crystal	space group	system	functional	result
2H-TaS2	-	2D sheet, 3 layers	PBE+D3(BJ)	average distance from each atom to its closest neighbor 2.470 angstrom; thickness d from the bottommost to the topmost atom 15.20 angstrom; average layer spacing d_avg 6.027 angstrom
Cd2SeS	P-4m2	-	r2SCAN	K0 57 GPa
Cu3Al	Pmmn	-	PBE	a-axis lattice constant 4.243 angstrom; cell parameter along the b axis 5.217 angstrom; length of lattice vector c 4.531 angstrom; mass density 7.207 g/cm^3; average distance from each atom to its closest neighbor 2.600 angstrom; shortest interatomic distance 2.598 angstrom
GeSi2	Cm	neutral Si-on-Ge antisite (site 3 of 3), 36-atom cell	PBEsol	mean outward relaxation of the nearest neighbours around the defect -0.036 angstrom; largest host-atom relaxation distance 0.040 angstrom